formula & symmetry & case & functional & remark & result & expt. \\
\hline
Pt2Te3 & R-3m & ε_[0001] = +3.6%, uniaxial & GGA-PBE & - & DOS within ~0.2 eV of EF 0.277 states/eV per atom & - \\
NiWO3F2 & Cmcm & - & r2SCAN meta-GGA & - & magnetic moment per atom 0.00 μB/atom & - \\
Au2PbS3 & Cc & - & GGA-PBE & - & theoretical band gap Eg 0.35 eV & - \\
TiSn & P-6m2 & - & GGA-PBE & - & mean atomic volume 29.3 Å³ per atom & - \\
GeBiSbS4 & - & isolated sheet & HSE06 hybrid DFT & - & theoretical band gap Eg 1.54 eV & - \\
HfSSe & - & isolated sheet & r²SCAN+rVV10 & doubtful & CBM depth below vacuum 5.02 eV & - \\
rutile NiF2 & P42/mnm & +1.6% biaxial strain in the (001) plane, other dimensions held & GGA-PBEsol & - & magnetic moment per atom 0.00 μB/atom & - \\
SnSi5Ge5C & Pm & +2% uniaxial strain along [100] & r2SCAN meta-GGA & - & DOS within ~0.4 eV of EF 0.085 states/eV per atom; energy difference ΔE with respect to the unstrained lattice 3.527 meV/atom; stress along the uniaxial loading direction (positive for tension) 2.837 GPa & - \\
RbKCd2F6 & Fm-3m & - & vdW-DF2 & - & ν (Hill average) 0.319; polycrystalline P-wave velocity 4.627 km s⁻¹; transverse sound velocity vt of the polycrystalline aggregate 2.385 km s⁻¹; Debye temperature ΘD from the average sound velocity 300.8 K & - \\
K2ClI & P4/mmm & at 1 GPa & GGA-PBE & - & mean atomic volume 32.8 Å³ per atom & - \\
WMoGe2Si2 & Amm2 & under biaxial strain of +0.5% in the (001) plane & GGA-PBE & doubtful & DOS within ~0.2 eV of EF 0.150 states/eV per atom & - \\
SnO2 & P3221 & - & DFT-LDA & - & formation energy from the elements -1.47 eV per atom & SnO2 (P42/mnm): formation enthalpy = -582.96 kJ/mol \\
In4N3Cl3 & Cm & under biaxial strain of +0.5% in the (001) plane & GGA-PBEsol & - & longest center-to-vertex distance in the Cl coordination polyhedron 2.810 Å; εzz (z normal to the (001) plane) -0.632 % & - \\
monoclinic InSe & C2/m & - & rev-vdW-DF2 & - & formation energy from the elements -0.49 eV per atom & InSe (phase not stated): formation enthalpy = -118 kJ/mol (298.15 K) \\
AsSI & Pnma & +2% biaxial strain in the (001) plane, other dimensions held & PBE0@PBE & - & theoretical smallest direct gap 2.986 eV & - \\
Sn2GeSi & R3m & -3% uniaxial strain along [0001] & GGA-PBEsol & doubtful & ⟨vF⟩ 4.501 10⁵ m/s & - \\
GaIn2SbAs2 & I-4m2 & - & GGA-PBE & - & bulk elastic modulus 46 GPa & - \\
TaVMoO8 & Cm & - & GGA-PBEsol & - & formation energy from the elements -2.37 eV per atom & - \\
rutile (TiO2) & - & - & DFT-LDA & without LO-TO splitting & top zone-centre optical mode 816 cm-1 & highest zone-centre phonon = 826 cm⁻¹ (rutile, single crystal, B2g mode) \\
LiNbS3 & R3c & under biaxial strain of +1.5% in the (0001) plane & GGA-PBE & - & harmonic average of the effective mass of holes over crystal directions 0.851 mₑ; energy difference ΔE with respect to the unstrained lattice 2.082 meV/atom; average in-plane normal stress (+ tensile, − compressive) 1.296 GPa & - \\
NbMoN2 & P63/mmc & - & rSCAN & - & mean atomic volume 10.5 Å³ per atom & - \\
HfGeSi4O12 & C2 & at 3 GPa & GGA-PBEsol & doubtful & harmonic average of the effective mass of holes over crystal directions 2.772 mₑ & - \\
FeB-type HfSi & Pnma & +1.5% shear strain between [010] and [100] & DFT-LDA & - & mean NN distance 2.541 Å; d_min(Si–first shell) 2.431 Å; longest center-to-vertex distance in the Si coordination polyhedron 2.852 Å & - \\
TiSiO4 & Cmmm & - & MACE-MPA-0 (machine-learned potential) & - & isotropic shear modulus μ (Hill approximation) 153.7 GPa; Young's modulus (Voigt–Reuss–Hill average) 382.3 GPa & - \\